First-principles data

## BaBe₂N₂ in #140, neutral nitrogen interstitial (Nᵢ), periodic cell with 30 atoms
PBEsol+SOC results
net spin moment of the cell: 0.999 μB
largest spin moment on one atom: 0.269 μB
largest orbital moment on one atom, in size: 0.000 μB

## Ta3W2Mo2 in P-1, (010) surface, 17.9 Å film
r2SCAN+SOC results
density of states within about 0.2 eV of the Fermi level: 0.672 states/eV per atom

## MgTl₂SnTe₄ in #121, aluminum on the tin site (Al(Sn)), 1 in every 4 substituted
HSE06 results
substitution energy: -0.11 eV

## ordered GaP₀.₂₅As₀.₇₅ in #115, neutral missing phosphorus atom (V(P)), periodic cell with 32 atoms
r²SCAN results
mean outward shift of the defect site's first shell of neighbours: -0.125 Å
largest shift of a host atom: 0.709 Å

## Li₂PbO₃, (010)-oriented slab, ~14 Å thick, outermost Pb replaced by Zr
PBEsol results
mean distance to the nearest neighbour: 2.023 Å
height between the outermost atoms: 12.65 Å
distance from a replaced site to the nearest atom of the rest of the film: 1.961 Å

## TiAuAl in I4mm, (110) surface, 8.3 Å film
WC results
remark: doubtful: it includes the strain energy of another functional's geometry
surface energy: 1.61 J/m²

## La₃Ag₂Zn(110) surface in #123, 10.6 Å thin film
HSE06 results
density of states within about 0.2 eV of the Fermi level: 0.829 states/eV per atom

## Mg2CdSe3 in Cc
HSE06 results
mean distance from Cd to its 4 nearest neighbours: 2.661 Å

## CaScCu2Ga2 in P-3m1, neutral Ga-on-Sc antisite, 36-atom cell, from the pure elements
r²SCAN results
defect formation energy: 1.71 eV

## BaIrGe in P213
PET-MAD-S 1.6 (machine-learned potential) results
remark: without LO-TO splitting
top optical phonon: 240 cm⁻¹

## MgY₂ in #123
PBEsol results
volume: 28.1 Å³ per atom

## ordered Mg₀.₅Cd₀.₅S₀.₅Se₀.₅(112̄0) surface in #156, 10.4 Å thin film
LDA results
ionization potential: 6.31 eV

## SrRh₂ in #194
HISS results
density of states within about 0.4 eV of the Fermi level: 0.570 states/eV per atom

## SrIrSi in P213, (001) surface, 9.7 Å film
LDA results
work function: 1.70 eV

## ordered SrMg₀.₅Zn₀.₅(112̄0) surface in #160, 7.1 Å thin film
r2SCAN+SOC results
work function: 2.92 eV

## LiTl₂TiCl₆, (101̄0)-oriented slab, ~12 Å thick, indexed on the ordered crystal's axes, outermost Cl replaced by Br
PBEsol results
net moment: 0.10 μB per atom

## BeZn₃Te₄(100) surface in #121, 6.0 Å thin film
HISS results
electron affinity: 4.50 eV

## PtS₂Cl₂ in #12, two-dimensional (2D) nanosheet, N = 2 layers
HISS results
theoretical band gap: 1.80 eV

## delafossite LaCuO₂ in #166, germanium on the copper site (Ge(Cu)), 1 in every 8 substituted
r2SCAN+D3(BJ)-ATM results
net spin moment of the cell: 1 μB
largest spin moment on one atom: 0.108 μB

## Zr₂TiSnTe₈ in #10, iodine on the tellurium site (I(Te)) (next to 1 Sn, 1 Ti and 1 Zr), 1 in every 16 substituted
HSE06+D3(BJ) results
substitution energy: -0.88 eV

## Sc4InBiN2 in P-6m2, neutral Bi vacancy, 32-atom cell, from the pure elements
r²SCAN results
defect formation energy: 0.79 eV

## ZrSiO₄ in #141, tungsten on the silicon site (W(Si)), 1 in every 6 substituted
PBEsol results
net spin moment of the cell: 1.999 μB
largest spin moment on one atom: 1.228 μB

## tetragonal CsSrCl₃(100) surface, 7.8 Å thin film
HSE06 results
theoretical smallest direct gap: 6.147 eV

## Ba3SnN in Pm-3m, In substituting for Sn, 1 in 8
HSE06 results
substitution energy: 0.58 eV